TaCuGa [No. 139] by r2SCAN → states at Fermi level with spin-orbit coupling 0.38 per eV per atom
ScHf2Co2 [No. 127] by r2SCAN → states at Fermi level with spin-orbit coupling 0.94 per eV per atom, cohesive energy with spin-orbit coupling 5.24 eV/atom
Sr2PdPt2 [No. 15] by r2SCAN → states at Fermi level with spin-orbit coupling 0.36 per eV per atom
Mn3Pd12Bi [No. 123] by r2SCAN → states at Fermi level with spin-orbit coupling 0.61 per eV per atom
Sc3ZrSn2 [No. 115] by r2SCAN → states at Fermi level with spin-orbit coupling 0.26 per eV per atom
MnIr3Al2 [P-3m1] by r2SCAN → states at Fermi level with spin-orbit coupling 0.24 per eV per atom, cohesive energy with spin-orbit coupling 5.77 eV/atom
Hf2Ni9Te [No. 123] by r2SCAN → states at Fermi level with spin-orbit coupling 0.38 per eV per atom
Sc2Hf3TaN6 [C2/m] by r2SCAN → states at Fermi level with spin-orbit coupling 0.25 per eV per atom, cohesive energy with spin-orbit coupling 7.10 eV/atom
V2W3Cr2 [No. 166] by r2SCAN → states at Fermi level with spin-orbit coupling 0.42 per eV per atom, cohesive energy with spin-orbit coupling 5.54 eV/atom
Sr2Au2Bi3 [No. 12] by r2SCAN+rVV10 → states at Fermi level with spin-orbit coupling 0.28 per eV per atom
Hf3Co2RhGa3 [No. 189] by r2SCAN → states at Fermi level with spin-orbit coupling 0.64 per eV per atom
Ba3Pt8Au [R3m] by r2SCAN → states at Fermi level with spin-orbit coupling 0.68 per eV per atom
Hf4ZnC2N [R-3m] by r2SCAN → states at Fermi level with spin-orbit coupling 0.23 per eV per atom, cohesive energy with spin-orbit coupling 6.81 eV/atom
Mg2Au4ZnAl [R-3m] by r2SCAN → states at Fermi level with spin-orbit coupling 0.26 per eV per atom
Co5Pt [No. 38] by r2SCAN → states at Fermi level with spin-orbit coupling 0.81 per eV per atom, cohesive energy with spin-orbit coupling 4.73 eV/atom
Pu3PO3 [No. 148] by r2SCAN → states at Fermi level with spin-orbit coupling 1.01 per eV per atom
Ba4BiBr3 [Cmmm] by r2SCAN+rVV10 → states at Fermi level with spin-orbit coupling 0.49 per eV per atom
Ag2ZnSn [P4/mmm] by r2SCAN → states at Fermi level with spin-orbit coupling 0.30 per eV per atom
HfTiCu [No. 107] by r2SCAN → states at Fermi level with spin-orbit coupling 0.48 per eV per atom, cohesive energy with spin-orbit coupling 4.97 eV/atom
CaAu2In3 [No. 26] by r2SCAN → states at Fermi level with spin-orbit coupling 0.31 per eV per atom
TiPd5Sn [No. 123] by r2SCAN → states at Fermi level with spin-orbit coupling 0.21 per eV per atom
HfIr2Au [No. 123] by r2SCAN → states at Fermi level with spin-orbit coupling 0.78 per eV per atom
Ti4Bi2N [No. 139] by r2SCAN → states at Fermi level with spin-orbit coupling 0.50 per eV per atom
Sc4Pt3Ga [No. 166] by r2SCAN → states at Fermi level with spin-orbit coupling 0.55 per eV per atom